Bi₂PbTe₄, ultrathin sheet
functional: vdW-DF-C09
IP: 5.4 eV

NbRuN₂ in I4₁/amd, tetragonal
functional: LDA
remark: doubtful: it includes the strain energy of another functional's geometry
formation energy from the elements: -0.5 eV per atom

boron subphosphide in R3̄m, rhombohedral, +2% biaxial strain parallel to (101̄0), zero out-of-plane strain
functional: PBEsol
static k value: 8

beta-Pd₃Mg
functional: PBEsol
remark: without LO-TO splitting
ω_max(Γ): 268 cm^-1

Co₂Sb₂O₇ pyrochlore
functional: r2SCAN
maximum atom-resolved spin moment: 2.730 Bohr magnetons

OsPbAs₂ in R3m, rhombohedral, external pressure of 4 GPa
functional: BLYP
mean atomic volume: 27 A^3/atom

Ta2O5 in Pmmn
functional: mBJ
harmonic mean of the directional hole effective masses: 2.843 m_0

ordered Hf₀.₂₅Zr₀.₇₅N in Cmmm, orthorhombic
functional: PBE
mass density: 8.773 g/cm^3
average nearest-neighbor distance: 2.273 Å
lattice constant a: 6.485 Å
lattice parameter b: 9.162 Å
c-axis lattice parameter: 3.238 Å
mean distance between the zirconium site and the 6 closest atoms: 2.303 Å